First-principles data

compound  symmetry  theory  energy difference between the n-type and p-type doping limits [eV]
Li2Ag2Zn2GeSiO8  P1  derived from HSE06, and from the study of doping limits (r²SCAN, against HSE06's band edges)  1.00
Al17P18H3  Cm  derived from HSE06, and from the study of doping limits (r²SCAN, against HSE06's band edges)  0.58